When a C atom (in C4H10O2Si; bonded to 2 H, O and C; one of 2 alike) of the adsorbed product of the step O-H* + O-Si(OEt)3* → (O)2Si(OEt)2* + EtOH (earlier: Si(OEt)4 binds at O-H and loses OEt as EtOH) on amorphous SiO2 with a surface OH density of 4.1 nm⁻² (coverage 0.69 per nm²) is calculated with r2SCAN+rVV10 (remark: one small patch, and a learned potential made the glass; the surface is metastable, as it has a lower form; the product may have lower forms), the d(C–H) is 1.09 Å, the d(C–O) is 1.45 Å, the d(C–C) is 1.51 Å and the Δz above the uppermost heavy atom of the adsorbate-free surface is 1.8 Å. When a C atom (bonded to H, 2 C and Ru; one of 5 alike) of intact adsorbed RuCpEt(CO)2 on clean Ru(0001) surface (coverage 0.99 per nm²) is calculated with r2SCAN+rVV10 (remark: at best metastable, as a reacted form is lower), the d(C–H) is 1.08 Å, the shortest C–C bond length is 1.41 Å, the longest C–C bond is 1.42 Å, the d(C–Ru) is 2.33 Å and the Δz above the uppermost heavy atom of the adsorbate-free surface is 3.3 Å. We ran r2SCAN+rVV10 on a C atom (in CH3; bonded to 3 H, and to Si of the surface) of reacted InMe3 (split into C2H6ClIn (with Cl from the slab, with no bond to the surface) and CH3 (on Si)) on Si(100)-(2×1), with one Cl on each dimer atom (coverage 0.85 per nm²) (remark: other products may be lower) and found that its d(C–H) is 1.09 Å, its C–Si bond length to the surface is 1.88 Å and its Δz above the uppermost heavy atom of the adsorbate-free surface is -0.1 Å. When a C atom (in C4H12NSi; bonded to 3 H and C; one of 2 alike) of reacted SiH3(NEt2) (split into C4H12NSi (on Al and O) and H (on Al)) on bare (0001) surface of α-Al2O3 (coverage 0.73 per nm²) is calculated with r2SCAN+rVV10 (remark: other products may be lower), the d(C–H) is 1.09 Å, the d(C–C) is 1.52 Å and the Δz above the uppermost heavy atom of the adsorbate-free surface is 3.0 Å. When a C atom (bonded to 2 H and 2 C; 0.3 Å above the adsorbate-free surface's top heavy atom) of intact adsorbed BuSH on amorphous HfO2 with 6.7 OH per nm² (coverage 0.84 per nm²) is calculated with r2SCAN+rVV10 (remark: one small patch, and a learned potential made the glass), the d(C–H) is 1.10 Å and the d(C–C) is 1.52 Å.